Calculated properties

Calculations on Hf substituting for Sc (8-fold site) in Sc5Si3 (space group P63/mcm) (1 in 30) with vdW-DF-cx yield a density of states within about 0.4 eV of the Fermi level of 0.713 states/eV per atom.
Calculations on the neutral point defect V_In (site 7 of 7) in In7GaAs5Sb3 (space group Pm) (pure-element reservoirs, 32-atom supercell) with DFT (LDA) (remark: doubtful: it includes the strain energy of another functional's geometry) yield a formation energy of 2.8 eV.
With DFT-HSE06, we obtain for a (100)-oriented MgMnSi surface (space group P4/nmm) (film thickness 5.7 Å) (remark: doubtful: the result may owe much to the strain of another method's geometry) a largest spin moment on one atom of 3.711 μB.
Calculations on Ca4RuO6 (space group R-3c) with DFT-PBEsol yield a formation energy of -2.5 eV/atom.
With DFT-HSE06, we obtain for RaI2Br2 (space group P1) (remark: doubtful: it includes the strain energy of another functional's geometry) an energy of mixing from RaI4 and RaBr4 in the P-1 structure of -13.79 meV/atom.
Calculations on BaCaAg2As2 (space group P-3m1) with DFT-HSE06 yield a formation energy of -0.9 eV/atom.
Calculations on the neutral point defect Rh_Pt in Rh3Pt (space group P63/mmc) (calculated in a cell of 24 atoms) with DFT-HSE06 yield a density of states within about 0.4 eV of the Fermi level of 1.456 states/eV per atom.
With DFT (LDA), we obtain for HfMoO5 (space group Pm) an electron effective mass of 0.89 m_e.
With rVV10, we obtain for Ge4SSe2Te (space group Pm) a hole mass (harmonic mean over directions) of 0.527 m_e, a shear modulus (Hill average) of 13.78 GPa, a Young's modulus (Hill average) of 35.45 GPa and a Poisson's ratio (Hill average) of 0.286.
Calculations on a neutral Pd-on-Ag antisite (8-fold site) in PdAgO3 (space group Cmmm) (30-atom cell, from the pure elements) with DFT-PBEsol yield a formation energy of -0.1 eV.
Calculations on As substituting for Co in Co3Si (space group P63/mmc) (1 in 18) with DFT-r2SCAN yield a substitution energy of 0.7 eV.
Calculations on La4PoTe3 (space group Pm-3m) with DFT-HSE06 yield a volume of 34 Å³/atom.
With DFT-HSE06, we obtain for the neutral point defect V_O in Zr6N2O (space group Pnnm) (calculated in a cell of 36 atoms) a density of states within about 0.4 eV of the Fermi level of 0.476 states/eV per atom.
With DFT-r2SCAN, we obtain for the neutral point defect La_Ir in LaIrZn (space group Pnma) (pure-element reservoirs, 24-atom supercell) a formation energy of 3.1 eV.
With DFT-r2SCAN, we obtain for a (110)-oriented monoclinic zinc molybdate surface (film thickness 3.6 Å) a surface energy of 0.7 J/m2.
With DFT-r2SCAN, we obtain for vanadium incorporated on the Ti sublattice in TiSiC2 (space group Pmc21) (1/8 substitution) a lattice constant a of 3.220 Å, a lattice constant b of 5.861 Å, a lattice constant c of 4.819 Å, a mean distance from the doped site to its 5 nearest neighbours of 2.137 Å and a change in volume per atom of -0.614 %.
With DFT-r2SCAN, we obtain for a neutral La vacancy (next to 1 At and 8 Cl) in La2Cl5At (space group Pm) (32-atom cell) a mean outward shift of the defect site's first shell of neighbours of 0.213 Å and a largest shift of a host atom of 0.566 Å.
With DFT-HSE06, we obtain for the point defect Sb_Bi in Cs2Rb2HgBi2 (space group R-3m) (doped with 25% antimony) a computed widest gap near the Fermi level of 0.921 eV and a computed gap between filled and empty levels of 0.921 eV.
Calculations on the point defect P_Se in Fr2PdSe2 (space group Immm) (1/14 substitution) with DFT-HSE06 yield a lattice constant a of 3.897 Å, a lattice constant b of 7.972 Å, a lattice constant c of 10.97 Å, a mean distance from the doped site to its 2 nearest neighbours of 2.326 Å and a change in volume per atom of -0.101 %.
Calculations on a nanosheet of Co2AsTe2 (space group P63/mmc) (1 ML) with r2SCAN+rVV10 yield a formation energy of -0.1 eV/atom.
Calculations on a (11-20)-oriented SrMgAgZn surface (space group R3m) (film thickness 7.0 Å) with WC (remark: doubtful: it includes the strain energy of another functional's geometry) yield a surface energy of 0.9 J/m2.
With DFT (LDA), we obtain for the neutral point defect Cl_Se in AsSeCl (space group C2/m) (pure-element reservoirs, 36-atom supercell) (remark: doubtful: it includes the strain energy of another functional's geometry) a formation energy of -0.1 eV.
With DFT-PBEsol, we obtain for Rb5RaK4Cu2Sb4 (space group Cm) (two solute atoms far from each other) a shortest distance between the two Ra atoms of 6.489 Å.
Calculations on ZrSnS4 (space group Pmc21) with HLE17 yield an electron effective mass of 0.59 m_e.
With DFT-r2SCAN, we obtain for O substituting for N (site 5 of 8) in YSc4In3N8 (space group Pm) (1 in 16) a lattice constant a of 5.657 Å, a lattice constant b of 3.263 Å, a lattice constant c of 10.79 Å, a mean distance from the doped site to its 6 nearest neighbours of 2.357 Å and a change in volume per atom of -0.061 %.
With DFT-PBEsol, we obtain for Ca2Ru4B2SnSi3 (space group I4mm) a volume of 16 Å³/atom.
Calculations on Nb5Ru3 (space group Cmmm) with DFT-PBEsol yield a volume of 16 Å³/atom.
Calculations on Mn4Fe3CoAl4 (space group I4mm) with DFT-r2SCAN (remark: doubtful: the cell isn't fully relaxed) yield a volume of 13 Å³/atom.
Calculations on a (010)-oriented Sc3SiTe2 surface (space group C2/m) (film thickness 18.0 Å) with r2SCAN+SOC (remark: doubtful: it includes the strain energy of another functional's geometry) yield a surface energy of 1.4 J/m2.
With HSE06+D3(BJ), we obtain for the point defect Sc_Hf (next to 2 S, 1 Se and 3 Te) in Hf3S2SeTe3 (space group Cm) (1/9 substitution) (remark: doubtful: it includes the strain energy of another functional's geometry) a substitution energy of -0.5 eV.
Calculations on Ti10TaNbSb4 (space group I-42m) with DFT (LDA) (remark: doubtful: it includes the strain energy of another functional's geometry) yield a formation energy of -0.4 eV/atom.
With DFT-HSE06, we obtain for the point defect Tl_Pb in a sheet of PbZnSeTe (1/9 substitution) (remark: doubtful) a net spin moment of the cell of 1 μB.